AlN(10-10), with one NH2 on each top Al and one H on each top N, band of the N-H stretch of hydrogen-bonded NH2 bonded to Al (one mode per cell) at the reacting site after the step N-H* + HfCl4 → N-HfCl3* + HCl, 0.9 nm² cell by r2SCAN+rVV10 (remark: noisy force constants; the product may have lower forms) → longitudinal Cartesian force constant between the bonded atoms 37.5 eV/Å²